[rev-vdW-DF2] bare Rh(111), band of the Ti-Cl stretch of Cl bonded to Ti (one mode per cell) at the reacting site before the step TiCl3* → TiCl2* + Cl* (earlier: TiCl4 dissociates at its bond to Cl), 1.0 nm² cell (remark: such values missed their lab check in r2SCAN+rVV10): harmonic vibrational wavenumber ν̃ = 430 cm⁻¹
[LAK on r2SCAN geometries] amorphous 5:1:6 indium-gallium-zinc oxide, Zn atom (neighbours O at 1.94, 2.01 and 2.10 Å; H at 1.58 Å; nearest metal Zn at 2.73 Å; 1.58 Å from the defect) at interstitial H (charge -1; as H on metal; nearest metals Zn at 1.6 Å, In at 2.6 Å, Zn at 2.7 Å, Ga at 3.1 Å and Zn at 3.1 Å) (remark: such values missed their lab check; a learned potential made the glass; usually not the lowest form at this charge; includes a lasting rearrangement of the glass): ⁶⁷Zn quadrupole coupling constant (C_Q) = -23.9 MHz, η (EFG) = 0.80
[ωB97M-V/SMD//B3LYP-D4] third transition state in the aqueous cleavage of the Si-N bond of SiH(OH)2-NHSiH3 (a cluster model of silicon nitride) by F⁻ with NH4⁺, 3 further explicit waters, etchant at 1 mol/L, its parts already together, associative path; at this point: Si-N breaks and H transfer: Wiberg index of the scissile Si–N bond to the leaving group = 0.34, IAO-derived charge of the silicon center = 1.64 e, IAO charge q(N) of the leaving atom = -0.94 e
[r2SCAN-D4//ωB97X-D3(BJ)] the gas-phase dissociative ionization e⁻ + Pt(C2Me2)(CO)2 → Pt(CO)2 + MeC≡CMe⁺ + 2 e⁻, C2Me2: 2-butyne (remark: not checked against measurements): 0 K thermochemical threshold energy = 10.44 eV
[HSE06 on r2SCAN geometries] non-crystalline In-Ga oxide of metal composition In:Ga = 1:2, O atom (bonded to 1 In and 2 Ga; 3.08 Å from the defect) at an O vacancy (charge 0; the missing O was bonded to 3 Ga; nearest metals Ga at 1.4 Å, Ga at 1.6 Å, Ga at 2.3 Å, In at 3.2 Å and In at 3.7 Å) (remark: such values missed their lab check; a learned potential made the glass; includes a lasting rearrangement of the glass): ¹⁷O quadrupole coupling constant (C_Q) = 4.27 MHz
[RPBE] Rh2Si (Pnma, No. 62), structure type Co2Si, b < a < c, shear plane (010), shear direction [001], all other σij = 0 (remark: not checked against measurements; the functionals may not fail in the same way; the crystal gives way abruptly): γ_eng at τ_peak = 24.5 %
[DFT (r2SCAN)] amorphous 3:1:1 indium-gallium-zinc oxide, O atom (bonded to 3 In at 2.10 to 2.15 Å), quenched structure 8, no defects (remark: such values missed their lab check; a learned potential made the glass): ¹⁷O quadrupole coupling constant (C_Q) = 3.23 MHz, η (EFG) = 0.45
[DFT (r2SCAN)] hexagonal lanthanum oxide, pair made of interstitial hydrogen and a germanium-for-lanthanum substitution, q = +2 (remark: such values missed their lab check): defect-induced change in the 1s binding energy of one oxygen atom 1.4 Å from the center of the defect (initial-state model, relative to the perfect crystal) = 1.28 eV, defect-induced change in the 1s binding energy of one oxygen atom 1.7 Å from the center of the defect (initial-state model, relative to the perfect crystal) = 1.19 eV, defect-induced change in the 1s binding energy of one oxygen atom 2.2 Å from the center of the defect (initial-state model, relative to the perfect crystal) = 1.57 eV, defect-induced change in the 1s binding energy of one oxygen atom 2.7 Å from the center of the defect (initial-state model, relative to the perfect crystal) = 1.23 eV, defect-induced change in the 1s binding energy of one oxygen atom 2.8 Å from the center of the defect (initial-state model, relative to the perfect crystal) = 1.13 eV, defect-induced change in the 1s binding energy of one oxygen atom 3.5 Å from the center of the defect (initial-state model, relative to the perfect crystal) = -0.17 eV
[r2SCAN+rVV10] H/4H-SiC(0001) (1 ML, Si on-top sites), band of the bend of SiH bonded to three C (10 modes per cell) at the reacting site before the step Si-H* + Hf(NMe2)4 → Si-Hf(NMe2)3* + HNMe2, 1.0 nm² per periodic cell: intensity-weighted mean harmonic frequency = 783 cm⁻¹, harmonic frequency ω of the deuterated analog (D for H) = 582 cm⁻¹
[HISS] zinc oxide, pair made of an oxygen vacancy defect and a silver-for-zinc substitution, total magnetic moment 0 μB for q = +1 and 1 μB for q = 0 (remark: one charge is never the lowest (negative U); from an extrapolated curve; such values missed their lab check): relaxation energy in charge state 0, from the equilibrium geometry of charge state +1 = 1.28 eV, mean number of phonons emitted (Huang–Rhys factor) on relaxing in charge state 0 from the charge +1 geometry = 66
[rev-vdW-DF2//r2SCAN+rVV10] amorphous Si2N2O surface with 1.7 NH2/nm², 3.4 OH/nm² and 3.4 NH/nm², etch step (*NH)(*O)SiF2 + HF(g) + NH3(g) → (*NH)SiF3 + *OH + NH3(g) (HF breaking the Si-O back bond, with NH3 as the proton's relay; once the site has reacted with 1 HF), Si centre, initial d(Si–F) = 1.58, 1.60 Å, d(Si–O) = 1.62 Å, d(Si–N) = 1.68 Å, breaking the bond initially 1.62 Å long, 1.18 nm² cell (remark: not checked against measurements; a better way to the gas may need less; its edge-sharing tetrahedra may be unusually reactive; one patch of a glass that a learned potential made; one site of one small amorphous model; the surface is metastable, as it has a lower form): desorption energy of the gas-phase product = 0.19 eV
[HISS] near-interface V_O–N defect in the a-Al2O3/β-Ga2O3(-201) stack, 1.1 Å into the a-Al2O3 from interface 1 (remark: one site in one model; a metastable level in HSE06; the same calculation in HSE06 missed its lab check): (+2/+1) CTL referenced to the VBM of β-Ga2O3 = 2.88 eV, (+1/0) CTL referenced to the VBM of β-Ga2O3 = 2.41 eV
[rev-vdW-DF2] inward diffusion of N at the Si/Ti-terminated Ti5Si3(0001) surface, the most weakly bound atom of an adsorbed layer of 4.2 N atoms/nm² (2 per cell), with the others left on the surface, from its most stable site on the surface to that up to 2.15 Å deep (remark: not checked against measurements; metastable, as a structure with one of the layer's atoms under the surface lies lower; a whole plane shifted sideways, so it may depend on the slab's size; a lower route may have been missed; not the effective barrier, as the route passes a lower minimum that would trap the atom): energy of the saddle point relative to the starting site, without zero-point energy = 0.40 eV
[DFT (PBEsol)] bare Cu(111), band of the symmetric Mo-Cl stretch of Cl bonded to Cu and Mo (one mode per cell) at the reacting site after the step MoOCl4 → MoOCl3* + Cl*, 0.9 nm² cell (remark: the product may have lower forms): d_avg of the bonds involved in the stretching mode = 2.402 Å
[hybrid DFT (HSE06)] tetragonal germanium dioxide, rhodium-for-germanium substitution, charge +1, spin 1, about D2h symmetry, nucleus: Ge with 6 O at 1.85 to 1.91 Å, 2.93 Å from the atom with the most spin, mean of 2 alike (remark: the isotropic part lacks core polarization): isotropic ⁷³Ge hyperfine constant = 3.25 MHz, b(⁷³Ge) (hyperfine tensor with A∥ = a + 2b) = -0.05 MHz
[RPBE//rev-vdW-DF2] ZrF* dissociation into Zr* and F* on the Si-terminated ZrSi2 (021) slab, axes labelled so that c < a < b (remark: this method puts whole depositions too far uphill): energy of reaction with all species adsorbed separately = 1.07 eV
[optB88-vdW//rev-vdW-DF2] reaction IrCl(CO)3* → IrCl(CO)2* + CO* on Si-terminated IrSi(011) (axes b < a < c) precovered with 7.6 Si per nm², slab cell with a surface area of 1.57 nm² (remark: the same calculation in rev-vdW-DF2 missed its lab check on clean surfaces' barriers; only an estimate, as no saddle converged): transition-state energy relative to the gas-phase reactant = -2.35 eV, ΔEa,app (covered − clean), with gas-phase reference states = 0.47 eV
[TASK] (V_O + N) near the interface of amorphous SiO2 with overlying monoclinic HfO2(001), z = 0.8 Å into m-HfO2, with z = 0 at interface 2 (remark: one site in one model; the passivant doesn't stay bonded at the defect; includes a wider rearrangement of the stack; the same calculation in HSE06 missed its lab check): (+5/+4) charge transition level above the VBM of monoclinic HfO2 = 0.21 eV
[rev-vdW-DF2] (111) face of bare palladium, ordered monolayer of the phosphonic acid C8H19O3P (R-PO(OH)2 → RPO3H* + ½ H2, R = octyl) (remark: this kind of calculation missed its lab check; r2SCAN+rVV10's magnetism here may be an artefact; at one density or more, without spin, though the layer may be magnetic): optimal packing density among 3.81, 4.36 and 5.09 (lowest energy per molecule) = 3.81 molecules/nm²
[HISS] germanium, pair made of a phosphorus substitutional and a bismuth substitutional, total magnetic moment 1 μB for q = +1 and 0 μB for q = 0 (remark: one charge is never the lowest (negative U); it has rearranged away from the named sites): mass-weighted atomic displacement between the relaxed +1 and 0 charge states = 6.03 amu^½ Å, maximum displacement of any atom between the q = +1 and q = 0 geometries = 0.76 Å
[harmonic transition-state theory on RPBE//rev-vdW-DF2] SiH2Cl2* → SiH2Cl* + Cl* on NbSi2(10-12), Si-terminated, 3.9 N(CH3)2 nm⁻² precoverage, slab cell with a surface area of 1.53 nm² (remark: an adsorbed state may be short-lived; it may split as it lands; the barrier may be far too high, as the path may not begin at the reactant's lowest pose; the layer rearranges into a higher form than its reference, and a lower one may exist; getting through the layer probably has a higher barrier; the saddle is mainly another motion than the bond's breaking; further bonds break past the saddle; the reactant is unbound in this method, so this means little): lg(k_fwd/s⁻¹) at 200 °C = -0.6, lg(k_fwd/s⁻¹) at 300 °C = 1.5, lg(k_fwd/s⁻¹) at 400 °C = 3.1
[r2SCAN with a full core hole] InGaZnO4 (amorphous, low density, 5.53 g/cm³), O atom (neighbours Ga at 1.82 Å (which has 4 O), Zn at 1.95 Å (4 O), Ga at 1.96 Å (3 O); 3.04 Å from the defect) at an O vacancy (charge 0; the missing O was bonded to 1 In and 2 Ga; nearest metals Ga at 1.5 Å, In at 1.7 Å, Ga at 2.5 Å, Zn at 3.3 Å and In at 3.4 Å) (remark: such values missed their lab check; a learned potential made the glass): ΔE_onset (O K-edge XAS, relative to the same atom without the defect) = -0.82 eV, change in oxygen K-edge X-ray absorption centroid energy from that of the same atom without the defect = 0.39 eV
[r2SCAN + Landauer transport] Σ9 (221) symmetric tilt grain boundary about the [1-10] axis in CsCl-type NiAl with Mn in place of Ni, 1.35 solute atoms/nm² (remark: this method missed its lab check on pure metals' clean boundaries; a lower structure may exist; what a magnetic solute adds depends strongly on the functional; may not be converged): AR_↑ = 2.09 fΩ m², spin-resolved specific resistance (spin down) = 2.29 fΩ m²
[r2SCAN on r2SCAN+rVV10 geometries] a-SiOC (9 at.% C, H-free, Si42C10O64 supercell), reaction Si-O + CH3OH → Si-OCH3 + H-O of one molecule with one Si-O bond, attack on Si bonded to 3 O and 1 C, cleaving one typical 1.67 Å bond to O that bridges 2 Si at 131° (remark: the same calculation in r2SCAN+rVV10 missed its lab check on reaction energies; the glass is a bond-switching model): overall reaction energy from the free gas molecule and guest-free glass to the product (negative if downhill) = 0.80 eV